optB88-vdW run on molybdenum disulphide, two-dimensional crystal finished: valence band maximum below the vacuum level = 6.0 eV